{"formula": "fluorinated monoclinic ZrO2(-111), with 18.0 F per nm²", "case": "reaction Zr* + 4 F* + 2 pyridine(g) → Zr vacancy + ZrF4(py)2(g) (py = pyridine) at a top Zr atom (originally bonded to 6 F; already out on the surface, 6.4 Å from its lattice site), in a rebuilt form of the surface, 1.33 nm² cell", "xc": "rev-vdW-DF2//r2SCAN+rVV10", "remark": "not checked against measurements; the surface has many rebuilt forms, and lower ones may exist; the surface is metastable, as it has a lower form", "ΔE_rxn per atom removed (overall reaction) [eV]": 0.10}
{"formula": "bulk CrF3", "sg": "R-3c", "case": "etch reaction CrF3(s) + 3 Hacac(g) → Cr(acac)3(g) + 3 HF(g)", "xc": "RPBE//r2SCAN+rVV10", "remark": "only r2SCAN+rVV10 has a lab check's verdict", "ΔE_rxn per atom removed (overall reaction) [eV]": 0.50}
{"formula": "GaF3(01-12) surface at a six-coordinate site", "case": "reaction Ga* + 3 F* + 2 HCOOH(g) → Ga vacancy + GaF(HCOO)2(g) + 2 HF(g) at a top Ga atom (originally bonded to 6 F), surface area of 2.01 nm² per cell", "xc": "r2SCAN+rVV10", "remark": "this method missed its lab check on which materials etch", "ΔE_rxn per atom removed (overall reaction) [eV]": 4.05}
{"formula": "bulk ScF3", "sg": "Pm-3m", "case": "etch reaction ScF3(s) + 2 THF(g) → ScF3(THF)2(g)", "xc": "HSE06-D3(BJ)//r2SCAN+rVV10", "remark": "only r2SCAN+rVV10 has a lab check's verdict", "ΔE_rxn per atom removed (overall reaction) [eV]": 1.35}
{"formula": "(111) SrF2", "case": "reaction Sr* + 2 F* + 2 Si(CH3)3(OCH3)(g) → Sr vacancy + Sr(OCH3)2(g) + 2 SiF(CH3)3(g) at a top Sr atom (originally bonded to 7 F), surface area of 1.29 nm² per cell", "xc": "ωB97M-V//r2SCAN+rVV10", "remark": "r2SCAN+rVV10 missed its lab check on which materials etch", "ΔE_rxn per atom removed (overall reaction) [eV]": 7.25}
{"formula": "surface site with coordination number 5 on α-AlF3(01-12)", "case": "reaction Al* + 3 F* + 2 Htfac(g) → Al vacancy + AlF(tfac)2(g) + 2 HF(g) (tfac = trifluoroacetylacetonate) at a top Al atom (originally bonded to 5 F), surface area of 1.92 nm² per cell", "xc": "ωB97M-V//r2SCAN+rVV10", "remark": "r2SCAN+rVV10 missed its lab check on which materials etch", "ΔE_rxn per atom removed (overall reaction) [eV]": 4.31}
{"formula": "Y2O3 (bulk)", "sg": "Ia-3", "case": "etch reaction 1/2 Y2O3(s) + 3 HCl(g) + 2 N2H4(g) → YCl3(N2H4)2(g) + 1.5 H2O(g)", "xc": "rev-vdW-DF2//r2SCAN+rVV10", "remark": "only r2SCAN+rVV10 has a lab check's verdict", "ΔE_rxn per atom removed (overall reaction) [eV]": -1.61}
{"formula": "BaF2(111)", "case": "reaction Ba* + 2 F* + 2 PMe3(g) → Ba vacancy + BaF2(PMe3)2(g) at a top Ba atom (originally bonded to 7 F), 1.48 nm² cell", "xc": "r2SCAN+rVV10", "remark": "not checked against measurements", "ΔE_rxn per atom removed (overall reaction) [eV]": 4.78}
{"formula": "fluorinated α-Al2O3(0001), with 10.2 F per nm²", "case": "reaction Al* + 3 F* + 2 CF3COOH(g) → Al vacancy + AlF(CF3COO)2(g) + 2 HF(g) at a top Al atom (originally bonded to 3 F and 3 O), in a rebuilt form of the surface, 1.37 nm² cell", "xc": "RPBE//r2SCAN+rVV10", "remark": "r2SCAN+rVV10 missed its lab check on which materials etch; the surface has many rebuilt forms, and lower ones may exist", "ΔE_rxn per atom removed (overall reaction) [eV]": 3.00}
{"formula": "YF3 (bulk)", "sg": "Pnma", "case": "etch reaction YF3(s) + 3 HI(g) → YI3(g) + 3 HF(g)", "xc": "ωB97M-V//r2SCAN+rVV10", "remark": "only r2SCAN+rVV10 has a lab check's verdict", "ΔE_rxn per atom removed (overall reaction) [eV]": 5.12}
{"formula": "(100) LiF", "case": "reaction Li* + F* + iPrOH(g) → Li vacancy + Li(OiPr)(g) + HF(g) at a top Li atom (originally bonded to 5 F), surface area of 1.18 nm² per cell", "xc": "RPBE//r2SCAN+rVV10", "remark": "r2SCAN+rVV10 missed its lab check on which materials etch", "ΔE_rxn per atom removed (overall reaction) [eV]": 3.97}
{"formula": "(001) SnF4", "case": "reaction Sn* + 4 F* + 3 NH3(g) → Sn vacancy + SnF(NH2)3(g) + 3 HF(g) at a top Sn atom (originally bonded to 6 F), surface area of 1.65 nm² per cell", "xc": "rev-vdW-DF2//r2SCAN+rVV10", "remark": "r2SCAN+rVV10 missed its lab check on which materials etch", "ΔE_rxn per atom removed (overall reaction) [eV]": 4.59}
{"formula": "β-phase PbF2(111)", "case": "reaction Pb* + 2 F* + H(Me2amd)(g) → Pb vacancy + PbF(Me2amd)(g) + HF(g) (Me2amd = N,N'-dimethylacetamidinate) at a top Pb atom (originally bonded to 7 F), surface area of 1.35 nm² per cell", "xc": "ωB97M-V//r2SCAN+rVV10", "remark": "r2SCAN+rVV10 missed its lab check on which materials etch; may include a rearrangement of the surface; the vacancy's form may be peculiar to r2SCAN+rVV10", "ΔE_rxn per atom removed (overall reaction) [eV]": 2.99}
{"formula": "CuCl (bulk)", "sg": "F-43m", "case": "etch reaction CuCl(s) + CH4(g) → Cu(CH3)(g) + HCl(g)", "xc": "RPBE//r2SCAN+rVV10", "remark": "only r2SCAN+rVV10 has a lab check's verdict", "ΔE_rxn per atom removed (overall reaction) [eV]": 2.62}
{"formula": "(100) surface of HfF4 with one extra HfF4 unit", "case": "reaction Hf* + 4 F* + 4 Si(CH3)3(OCH3)(g) → Hf(OCH3)4(g) + 4 SiF(CH3)3(g) at the added Hf atom (originally bonded to 6 F), surface area of 1.52 nm² per cell", "xc": "RPBE//r2SCAN+rVV10", "remark": "r2SCAN+rVV10 missed its lab check on which materials etch", "ΔE_rxn per atom removed (overall reaction) [eV]": -0.48}
{"formula": "fluorinated anatase TiO2(101) with an F coverage of 10.3 nm⁻²", "case": "reaction Ti* + 4 F* + 4 SiH4(g) → Ti vacancy + TiH4(g) + 4 SiH3F(g) at a top Ti atom (originally bonded to 4 O and 2 F), surface area of 1.16 nm² per cell", "xc": "HSE06-D3(BJ)//r2SCAN+rVV10", "remark": "r2SCAN+rVV10 missed its lab check on which materials etch", "ΔE_rxn per atom removed (overall reaction) [eV]": 8.08}